DFT results

EV93 gives a (010)-oriented ZnHgS2 surface [Pna2_1, no. 33] (4.0 Å thick) a calculated direct band gap of 2.311 eV.

r2SCAN gives Ag2S3 [Fdd2] a calculated direct band gap of 1.261 eV.

OFR2 predicts that a (100)-oriented NbZrNO3 surface [P2_1, no. 4] (5.0 Å thick) has a calculated direct band gap of 2.640 eV.

HSE06 predicts that a (110)-oriented PdRb2Cl3I surface [Amm2, no. 38] (8.2 Å thick) has a calculated direct band gap of 2.691 eV.